Simulation summary

| Crystal | Case | Functional | Remark | Isotropic HFCC of ²⁹Si [MHz] | Anisotropic ²⁹Si hyperfine constant b (A∥ = a + 2b) [MHz] |
|---|---|---|---|---|---|
| 4H-SiC | complex of antisite C on the Si sublattice and vanadium on the Si site, 4H polytype, charge 0, spin 1/2, on the quasi-cubic site of Si and the quasi-cubic site of Si, about C1 symmetry, nucleus: Si with 4 C at 1.87 to 1.89 Å, 3.14 Å from the atom with the most spin | DD-PBE0 on HSE06 geometries | the isotropic part lacks core polarization | -31.2 | -2.24 |
| Si-I | nearest-neighbor Zn$_{Si}$–Co$_{i}$ pair, charge -1, spin 1, about C3v symmetry, nucleus: Si with 3 Si at 2.34 Å, 1 Zn at 2.43 Å and 1 Co at 2.65 Å, 2.65 Å from the atom with the most spin, mean of 3 alike | r2SCAN on HSE06 geometries | the isotropic part lacks core polarization | -28.2 | -2.37 |